First-principles data

r²SCAN shifted to the HSE06 gap gives NbRhCuGa (space group F4̄3m) a direct absorption coefficient at 589 nm of 100 per μm and an ideal solar conversion efficiency of a 0.5 micron thick PV cell without phonon-assisted absorption of 7.8 %. r²SCAN shifted to the HSE06 gap gives half-Heusler TaFeSb a direct absorption coefficient at 589 nm of 0.00 per μm and an ideal solar conversion efficiency of a 0.5 micron thick PV cell without phonon-assisted absorption of 7.6 %. r²SCAN+rVV10 shifted to the HSE06 gap gives Cs₂PCl₇ (space group Fm3̄m) a direct absorption coefficient at 589 nm of 0.00 per μm and an ideal solar conversion efficiency of a 0.5 micron thick PV cell without phonon-assisted absorption of 11.6 %. r²SCAN+rVV10 shifted to the HSE06 gap predicts that (NH₄)₂NbCl₆ (space group Fm3̄m) has a direct absorption coefficient at 589 nm of 0.026 per μm and an ideal solar conversion efficiency of a 0.5 micron thick PV cell without phonon-assisted absorption of 9.9 %.